thermal ALD of TiSi2 on Si-terminated C49-TiSi2(021) (axes a < c < b) from TiCpCl3, then SiH2I2, doses: 10 Pa for 2 s then 100 Pa for 10 s, with 5 s purges; a mean-field microkinetic model on rev-vdW-DF2 (worse than guessing on published processes) (remark: this model missed its lab check; the model has no sink for the precursor's carbon, so any that stays limits growth; some by-products' volatility is assumed; no growth of TiSi2, with solid SiC favoured; that may be false, as this functional puts deposition too far uphill); net Si growth per cycle (100 °C) 0.00 atoms/nm²; net Ti growth per cycle (100 °C) 0.00 atoms/nm²